DFT results

* Rb2Sn2BiP (P3m1): r2SCAN+rVV10 mean Rb Bader volume 30.5 Å3, mean Sn Bader volume 37.3 Å3, mean Bi Bader volume 42.7 Å3, mean P Bader volume 34.2 Å3
* La4CNF2 (No. 10): DFT-r2SCAN mean La Bader volume 22.7 Å3, mean C Bader volume 18.1 Å3, mean N Bader volume 15.3 Å3, mean F Bader volume 13.6 Å3
* Hf4Ru5In (No. 123): DFT-r2SCAN mean Hf Bader volume 12.7 Å3, mean Ru Bader volume 20.3 Å3, mean In Bader volume 15.7 Å3
* KSn2Se4 (No. 8): r2SCAN+rVV10 mean K Bader volume 23.1 Å3, mean Sn Bader volume 23.3 Å3, mean Se Bader volume 38.9 Å3
* MnPd4Zn (C2/m): DFT-r2SCAN mean Mn Bader volume 10.6 Å3, mean Pd Bader volume 16.5 Å3, mean Zn Bader volume 10.9 Å3
* Y2CoAl3 (No. 194): DFT-r2SCAN mean Y Bader volume 16.4 Å3, mean Co Bader volume 21.9 Å3, mean Al Bader volume 19.6 Å3
* LaRhPdIn (No. 164): DFT-r2SCAN mean La Bader volume 21.7 Å3, mean Rh Bader volume 21.8 Å3, mean Pd Bader volume 22.1 Å3, mean In Bader volume 20.9 Å3
* CrPt2Cu (No. 123): DFT-r2SCAN mean Cr Bader volume 9.7 Å3, mean Pt Bader volume 17.8 Å3, mean Cu Bader volume 10.6 Å3
* Rb6MgO4 (P63mc): DFT-r2SCAN mean Rb Bader volume 25.0 Å3, mean Mg Bader volume 5.4 Å3, mean O Bader volume 19.9 Å3
* ScAg2Au8 (No. 12): DFT-r2SCAN mean Sc Bader volume 10.0 Å3, mean Ag Bader volume 15.7 Å3, mean Au Bader volume 19.1 Å3
* Ca4Pd3Au (No. 25): DFT-r2SCAN mean Ca Bader volume 14.6 Å3, mean Pd Bader volume 32.4 Å3, mean Au Bader volume 34.1 Å3
* NiPt2 (No. 139): DFT-r2SCAN mean Ni Bader volume 9.6 Å3, mean Pt Bader volume 16.0 Å3
* CuAl2-type Zr2Ni: DFT-r2SCAN mean Zr Bader volume 18.4 Å3, mean Ni Bader volume 18.2 Å3
* CeIrH6 (No. 166): DFT-r2SCAN mean Ce Bader volume 19.2 Å3, mean Ir Bader volume 18.7 Å3, mean H Bader volume 5.9 Å3
* Ba4SbP (C2/c): r2SCAN+rVV10 mean Ba Bader volume 37.9 Å3, mean Sb Bader volume 58.6 Å3, mean P Bader volume 37.6 Å3
* ZrTa3C4 (Pm-3m): DFT-r2SCAN mean Zr Bader volume 10.4 Å3, mean Ta Bader volume 11.1 Å3, mean C Bader volume 12.1 Å3
* MgZn2As2 (P-3m1): DFT-r2SCAN mean Mg Bader volume 6.6 Å3, mean Zn Bader volume 14.3 Å3, mean As Bader volume 29.9 Å3
* Cs2RbSbBr6 (No. 14): r2SCAN+rVV10 mean Cs Bader volume 40.5 Å3, mean Rb Bader volume 27.9 Å3, mean Sb Bader volume 20.2 Å3, mean Br Bader volume 43.6 Å3
* Y3CSb (No. 65): DFT-r2SCAN mean Y Bader volume 18.2 Å3, mean C Bader volume 19.1 Å3, mean Sb Bader volume 44.6 Å3
* YAgAl (C2/m): DFT-r2SCAN mean Y Bader volume 16.8 Å3, mean Ag Bader volume 28.2 Å3, mean Al Bader volume 19.6 Å3
* Cs2RbScBr6 (No. 59): r2SCAN+rVV10 mean Cs Bader volume 40.8 Å3, mean Rb Bader volume 27.4 Å3, mean Sc Bader volume 10.2 Å3, mean Br Bader volume 41.6 Å3
* NaCaCeBr6 (No. 163): r2SCAN+U mean Na Bader volume 10.6 Å3, mean Ca Bader volume 13.8 Å3, mean Ce Bader volume 21.0 Å3, mean Br Bader volume 43.3 Å3
* HfTi4Ir5 (P4/mmm): DFT-r2SCAN mean Hf Bader volume 12.8 Å3, mean Ti Bader volume 8.8 Å3, mean Ir Bader volume 21.0 Å3
* K3GdCl6 (No. 14): r2SCAN+rVV10 mean K Bader volume 21.5 Å3, mean Gd Bader volume 16.0 Å3, mean Cl Bader volume 36.7 Å3